{"formula": "Sr2MgZn", "sg": "P4/mmm, #123", "case": "(110) surface plane, 11.0 Å slab", "xc": "PET-OMat-S (machine-learned potential)", "surface energy per unit area [J m-2]": 0.42}